{"formula": "a free-standing (011) film of 8 cation layers cut from monoclinic (P21/c) Hf0.5Zr0.5O2", "case": "Hf and Zr in alternate planes, with 3 × (O replaced by 2 F) on each face per 38 Å² cell", "xc": "LDA on r2SCAN+rVV10 geometries", "remark": "not checked against measurements", "surface formation energy (mean of both faces, relative to the crystal and free HF and H2O at 0 K) [J/m2]": -0.81, "E_rel w.r.t. bulk monoclinic P21/c, HF(g) and H2O(g) at 0 K [meV per cation]": -238.0, "reaction energy relative to the bare film per O replaced by 2 F, consuming HF and releasing H2O (negative if favorable) [eV]": -2.009, "absolute difference in E_vac between the top and bottom surfaces [eV]": 0.06}
{"formula": "free-standing (001) slab of monoclinic (P21/c) ZrO2 with 6 cation layers", "case": "surface peroxide formed by adding 1 O to each face of the 27 Å² cell", "xc": "one-shot HSE06 on r2SCAN+rVV10 orbitals and geometries", "remark": "not checked against measurements", "surface formation energy (mean of both faces, relative to the crystal and free O2 at 0 K) [J/m2]": 1.63, "energy measured from the monoclinic (P21/c) bulk and a reservoir of free O2 at 0 K [meV per cation]": 455.7, "energy of the peroxide-bearing film minus that of the bare film and the O2 consumed, per added O [eV]": 0.261, "ΔIP vs. bare film (bulk VBM reference, mean of both surfaces) [eV]": -0.06}
{"formula": "free-standing (100) slab of monoclinic (P21/c) HfO2 with 6 cation layers", "case": "1×2 in-plane supercell, unpassivated", "xc": "one-shot HSE06 on r2SCAN+rVV10 orbitals and geometries", "remark": "not checked against measurements", "surface formation energy (mean of both faces) [J/m2]": 1.83, "excess energy over the monoclinic bulk crystal (space group P21/c) [meV per cation]": 516.7}
{"formula": "free-standing brookite TiO2(100) slab with 6 cation layers", "case": "Miller indices referred to a 9.2 × 5.4 × 5.1 Å cell, 4 H2O adsorbed per 28 Å² surface cell on each side", "xc": "LDA on r2SCAN+rVV10 geometries", "remark": "the same calculation in r2SCAN+rVV10 missed its lab check", "surface formation energy (mean of both faces, relative to the crystal and free H2O at 0 K) [J/m2]": -1.77, "reaction energy per H2O taken up by the bare film (negative if exothermic) [eV]": -1.297}
{"formula": "a free-standing (0001) film of 5 cation layers cut from layered hexagonal (P63/mmc) AlN", "case": "indexed on a 3.3 × 3.3 × 4.1 Å cell, bare", "xc": "r2SCAN on r2SCAN+rVV10 geometries", "remark": "not checked against measurements", "surface formation energy (mean of both faces) [J/m2]": 0.96, "relative energy (bulk P63mc wurtzite taken as zero) [meV per cation]": 446.9, "energy of the crystal that it was cut from relative to the bulk wurtzite (P63mc) phase [meV per cation]": 221.8, "absolute difference in E_vac between the top and bottom surfaces [eV]": 0.00}